Calculations on Ca2HgC3N6 [C2/m] with PET-OMAD-S (machine-learned potential) yield a lowest optical phonon at the zone centre (negative if imaginary) of -52.10 cm⁻¹.
Calculations on YSH [P-6m2] with DFT (PBEsol) yield a lattice constant a of 3.702 Å, a lattice constant c of 3.680 Å, a density of 4.637 g/cm³ and a mean distance to the nearest neighbour of 2.365 Å.